Task: estimate the DFT-PBE result for tetragonal MnO₂ (space group P4₂nm) (-0.5% [110] uniaxial strain).
Answer: magnetization M 0.00 Bohr magnetons per atom